Calculated properties

With r2SCAN, we obtain for Ni6GaB2 (space group Immm) an unscreened free-electron (Drude) plasma energy of 2.68 eV, a smallest principal Drude plasma energy ħω_p of 2.31 eV, an energy of the lowest plasmon mode of 21.31 eV, a Q_LSP (−ε′/ε″) at 633 nm of 0.30, a solar absorptance αs (opaque) of 36 % and a daylight transmission at 10 nm thickness of 23 %.

Calculations on Ba2AlAsSe5 (space group Pnma) with r2SCAN+rVV10 yield a conduction-band effective mass of 0.97 mₑ.